Task: estimate the band alignment (HSE06, as a correction to r2SCAN) result for a (10-14) slab of BO3Tl (R-3c) (against: water).
Answer: HSE06 driving force for photocatalytic H₂ evolution at pH 7 -1.60 eV, OER driving force of photogenerated holes at pH 7 from HSE06 2.70 eV and limiting margin by which the HSE06 band edges straddle the water redox potentials at pH 7 -1.60 eV

Task: estimate the band alignment (HSE06, as a correction to r2SCAN) result for the (0001) surface of ilmenite NaBiO3 (R-3) (against: water).
Answer: HSE06 driving force for photocatalytic H₂ evolution at pH 7 -0.22 eV, OER driving force of photogenerated holes at pH 7 from HSE06 1.64 eV and limiting margin by which the HSE06 band edges straddle the water redox potentials at pH 7 -0.22 eV

Q: What does band alignment (HSE06, as a correction to r2SCAN) give for a (001) slab of Ba3Cl2In2O5 (I4/mmm) (against: water)?
A: The HSE06 driving force for photocatalytic H₂ evolution at pH 7 is 0.75 eV, the OER driving force of photogenerated holes at pH 7 from HSE06 is 0.94 eV and the limiting margin by which the HSE06 band edges straddle the water redox potentials at pH 7 is 0.75 eV.

Q: What does band alignment (HSE06, as a correction to r2SCAN+rVV10) give for a (001) slab of I10Nb4O5 (C2) (against: water)?
A: The HSE06 driving force for photocatalytic H₂ evolution at pH 7 is -0.72 eV, the OER driving force of photogenerated holes at pH 7 from HSE06 is 0.91 eV and the limiting margin by which the HSE06 band edges straddle the water redox potentials at pH 7 is -0.72 eV.

Q: What does band alignment (HSE06, as a correction to r2SCAN) give for a (001) slab of AlMgN3Zn2 (P2/m) (against: water)?
A: The HSE06 driving force for photocatalytic H₂ evolution at pH 7 is 1.74 eV, the OER driving force of photogenerated holes at pH 7 from HSE06 is -1.20 eV and the limiting margin by which the HSE06 band edges straddle the water redox potentials at pH 7 is -1.20 eV.

Task: estimate the band alignment (HSE06, as a correction to r2SCAN) result for a (11-20) slab of LiNbO2 (P63/mmc) (against: water).
Answer: HSE06 driving force for photocatalytic H₂ evolution at pH 7 2.92 eV, OER driving force of photogenerated holes at pH 7 from HSE06 -1.72 eV and limiting margin by which the HSE06 band edges straddle the water redox potentials at pH 7 -1.72 eV